Compound, Symmetry, System, Theory, Result
Fe1 Ir1 O6 Sr1, "P312, trigonal", -, r2SCAN meta-GGA, phonon MFP at 50% of cumulative κ_L at 300 K from the Boltzmann transport equation with r2SCAN 25.1 nm; relative weight of four-phonon processes in the scattering of heat-conducting phonons at 300 K (r2SCAN Boltzmann transport) 5.9 %
ordered PbSe0.5S0.5, "R-3m, rhombohedral", -, r2SCAN+rVV10, "κ_L along the highest-κ direction at 300 K (r2SCAN, BTE) 1.42 W m-1 K-1"
C1 N1 Th2, "R-3m, rhombohedral", -, r2SCAN meta-GGA, mass per unit volume 11.05 g cm⁻³; decomposition energy ΔE_d (compound minus competing phases) -3 meV/atom; energy of cohesion 7.16 eV atom⁻¹; Fermi-level density of states 0.31 per eV per atom
(2 0 -1) Ge2 Sb3 Si1 surface, "C2/m, monoclinic", -, r2SCAN+D4, surface energy per unit area 0.1 J/m2
Cu2 Hg1 S1 Se3 Si1, "Cm, monoclinic", -, HSE06 hybrid DFT, computed direct gap E_g^dir 1.08 eV
Ca1 Ge1 Mn1, "P4/nmm, tetragonal", -, r2SCAN meta-GGA, incompressibility 57 GPa
C1 N3 Th4, "I4/mmm, tetragonal", -, r2SCAN meta-GGA, formation energy -1.4 eV atom⁻¹
(1 0 0) In6 Pd1 Sn2 surface, "C2, monoclinic", -, r2SCAN+rVV10, surface energy per unit area 0.6 J/m2
As1 Be2 P3 Si2, "C2, monoclinic", -, Boltzmann equation in the hybrid HSE06, "proportion of lattice thermal conductivity due to interband phonon tunnelling at 300 K (Boltzmann transport, HSE06) 0.00 %; lattice thermal conductivity anisotropy ratio κ_max/κ_min at 300 K (BTE, HSE06) 1.07; lattice thermal conductivity along the least conductive direction at 300 K (BTE, HSE06) 88.00 W m-1 K-1; HSE06 mean relative line width of the phonon modes at 300 K from the Peierls-Boltzmann equation 0.20 %; average lattice thermal conductivity at 300 K (HSE06) 90.1 W m-1 K-1"
V6MoMn, P4/mmm, -, r2SCAN meta-GGA, largest atom-resolved magnetic moment 2.04 μB; J_s 0.00 T; abs(P(E_F)) 0.00 %; energy of the lowest non-ferromagnetic order relative to the ferromagnetic state -10 meV per magnetic atom
Sr4RhO6, R-3c, -, r2SCAN meta-GGA, mass per unit volume 5.64 g cm⁻³; decomposition energy ΔE_d (compound minus competing phases) -19 meV/atom; energy of cohesion 5.20 eV atom⁻¹
CuGa3P2Se2, P-4m2, -, TASK, computed min. direct gap minus E_g (TASK mGGA) 0.07 eV
Sr2RhGa, R3m, -, rev-vdW-DF2, net magnetic moment μ 0.0 μB per atom
(3 3 1) Ge1 Ra2 surface, "Fm-3m, cubic", -, r2SCAN meta-GGA, work function 2.2 eV
ordered Mg0.5Hg0.5Te, "I-42d, tetragonal", "temperature: 600, bands: hse06, carriers: holes, doping: 19", phonons at Γ and the response to a field (r2SCAN), ε_s (AMSET input) 13.3; ħω_po 13 meV
Sm2RhCu, P21/m, -, r2SCAN meta-GGA, modulus of rigidity 24 GPa; E 65 GPa